DFT results

a-La2O3–TeO2 (29 mol% La2O3, 71 mol% TeO2) by r²SCAN+rVV10 (remark: a learned potential made the glass) → dielectric constant (electronic part) 4.04, relative permittivity ε_r (static) 19.5
amorphous As11Se61Te28 by r²SCAN+rVV10 (remark: a learned potential made the glass; its conductivities tend to be high) → κ_min (Cahill-Pohl, 300 K) 0.25 W/(m K), high-temperature amorphous limit of thermal conductivity (Cahill–Pohl) 0.25 W/(m K), longitudinal elastic wave speed 2.14 km s⁻¹, transverse elastic wave velocity 1.15 km s⁻¹
a-Hf18.18N18.18O45.45Si18.18, carbon at an interstitial site, mean over sites, Fermi level at the valence band's top, against graphite by DFT-r2SCAN (remark: the same calculation in HSE06 failed its lab check in oxides; a learned potential made the glass) → defect formation energy E_f in the +3 charge state -0.12 eV, defect formation energy E_f in the +2 charge state -0.33 eV, defect formation energy E_f in the +1 charge state 1.47 eV, defect formation energy E_f in the 0 charge state 2.97 eV, defect formation energy E_f in the -1 charge state 5.00 eV, defect formation energy E_f in the -2 charge state 7.03 eV
amorphous Ge17Sn14Se69 by r²SCAN+rVV10 (remark: a learned potential made the glass; its conductivities tend to be high) → κ_min (Cahill-Pohl, 300 K) 0.26 W/(m K), high-temperature amorphous limit of thermal conductivity (Cahill–Pohl) 0.26 W/(m K), longitudinal elastic wave speed 2.21 km s⁻¹, transverse elastic wave velocity 1.21 km s⁻¹
amorphous Si4O5N2, H on N's site, mean over sites by DFT-HSE06 (remark: this method failed its lab check in oxides; a learned potential made the glass; HSE06 spreads holes too much in silica; only 1 of 6 sites gave a value) → effective correlation energy U for charge state 0 3.69 eV
a-Ge18Te52S30 (at.%) by r²SCAN+rVV10 (remark: a learned potential made the glass; the alloy has partly unmixed) → density 4.59 g/cc
a-HfO2–La2O3 (95.8 mol% HfO2, 4.2 mol% La2O3) by r²SCAN+rVV10 (remark: a learned potential made the glass) → harmonic phonon specific heat at 500 K 0.320 J/(g K), harmonic phonon specific heat at 600 K 0.330 J/(g K)
a-TiO2–La2O3–Al2O3 (68.4 mol% TiO2, 23.7 mol% La2O3, 7.9 mol% Al2O3) by r²SCAN+rVV10 (remark: a learned potential made the glass) → dielectric constant (electronic part) 4.48, relative permittivity ε_r (static) 23.5